Computed values

| compound | symmetry | case | functional | remark | result |
|---|---|---|---|---|---|
| CaHfSb | P4/nmm, #129 | - | r2SCAN | doubtful | bare c-axis plasma frequency ωp,c 0.786 eV; (ρλ)_c 489.7 10⁻¹⁶ Ω m² |
| Ti3Au2Ga | P4/mmm | on the lattice of Ti3Pt2Ga | PBEsol | doubtful | bare c-axis plasma frequency ωp,c 3.227 eV |
| La2CdCuSi2 | P-6m2 | - | r2SCAN | doubtful: two programs disagree under PBEsol | bare c-axis plasma frequency ωp,c 1.539 eV |
| Zr2NbIn | P4/mmm, #123 | - | r2SCAN | doubtful | bare c-axis plasma frequency ωp,c 2.899 eV; (ρλ)_c 24.32 10⁻¹⁶ Ω m² |
| MgTiCu2 | P4/mmm | - | r2SCAN | - | bare c-axis plasma frequency ωp,c 4.817 eV; mean ρ0 × λ over crystal directions 11.99 10⁻¹⁶ Ω m²; in-plane ρλ product 11.94 10⁻¹⁶ Ω m²; (ρλ)_c 12.09 10⁻¹⁶ Ω m² |
| BaPd2Si | R-3m | - | r2SCAN | doubtful | bare c-axis plasma frequency ωp,c 1.909 eV |
| TiNbGe | P4/nmm, #129 | - | SOGGA | doubtful | bare c-axis plasma frequency ωp,c 2.913 eV; (ρλ)_c 25.04 10⁻¹⁶ Ω m² |
| Ti2CAs | R3m, #160 | - | r2SCAN | doubtful | bare c-axis plasma frequency ωp,c 4.987 eV; (ρλ)_c 8.180 10⁻¹⁶ Ω m² |